Simulation summary

Formula  Symmetry  Theory  Result
Sr4Te3S  Pm-3m  PBE+D3(BJ)  me* 0.30 m₀
TaMo2CN2  P-6m2  DFT-r2SCAN  ρ(300 K) 16 μΩ-cm